[GGA-PBE] Ge1 Ni2 Si1, (001) thin film, about 12 Å thick (on the ordered crystal's own axes), with Sn for the outermost Ge: work function φ = 4.29 eV
[GGA-PBEsol] P2 Ru1 W1 (010) surface [Pmn21], 11.6 Å film: work function φ = 4.85 eV
[PW91] Nb1 O4 Ti1, (010) thin film, about 10 Å thick ({110} on the underlying tetragonal axes), with S for the outermost O: work function φ = 4.96 eV
[GGA-PBEsol] Al1 Ti1 (110) surface [Pmmm], 9.5 Å film: work function φ = 4.36 eV